Calculated properties

Formula & Symmetry & System & Method & Remark & Conduction band minimum below the vacuum level [eV] & measured \\
\hline
(010)-oriented Zn$_2$Hg$_2$CdTe$_5$ surface & #8 & 8.8 Å thick layer & DFT-LDA & - & 4.08 & - \\
(11$\bar{2}$0)-oriented PbSrTe$_2$ surface & #166 & 9.4 Å thick layer & DFT (PBEsol) & - & 3.05 & - \\
calcium cyanamide (CaCN$_2$) & #166 & (11$\bar{2}$0) face, 5.6 Å thick layer & revPBE & - & 1.42 & - \\
silica (SiO$_2$) & #82 & (110) face, 18.8 Å thick layer & HSE06@PBE & - & 3.90 & SiO2 (phase not stated): electron affinity 0.9 eV \\
(11$\bar{2}$0)-oriented TiCaO$_2$Te surface & #156 & 7.3 Å thick layer & DFT (PBE) & - & 3.30 & - \\
(100)-oriented rutile germanium dioxide surface & - & 6.7 Å thick layer & PBE+D3(BJ) & - & 6.27 & - \\
InSb3Se3Te3 & - & neutral Te-on-Se antisite (site 2 of 3) in a sheet, 20-atom cell & optB88-vdW & - & 4.81 & - \\
H$_2$FeO$_2$ & #164 & nanosheet, 1L & r2SCAN+rVV10 & doubtful & 1.30 & - \\
GaInSe$_2$ & #186 & nanosheet, 2-layer stack & DFT-LDA & doubtful & 4.46 & - \\
trigonal Cd2AsBr & P3m1, trigonal & (11-20) slab, thickness t = 8.3 Å & PBE+D3(BJ) & - & 4.46 & - \\
(0001)-oriented rh-indium oxide surface & - & 14.6 Å thick layer & DFT (PBEsol) & - & 5.17 & In2O3 (Ia-3): electron affinity 4.5 eV \\
TiCrO4 & Pmn21 & (100) surface, 4.4 Å film & DFT (PBEsol) & - & 4.85 & - \\
TiSiC2 & P63mc & (11-20) surface, 4.8 Å film & DFT (PBE) & - & 4.07 & - \\
InS & P63/mmc & sheet, 1 layer & r2SCAN+D4 & - & 4.35 & - \\
(11$\bar{2}$0)-oriented ZnCdSeTe surface & #156 & 8.5 Å thick layer & DFT (PBEsol) & - & 3.90 & - \\
AlBAs$_2$ & - & slab cut parallel to the (11$\bar{2}$0) plane, approximately 9 Å thick, {110} in cubic notation, with phosphorus replacing the outermost arsenic & DFT (PBE) & - & 4.58 & - \\